DFT results

TaMo8 (I4/mmm); optPBE-vdW; calculated band gap 0.00 eV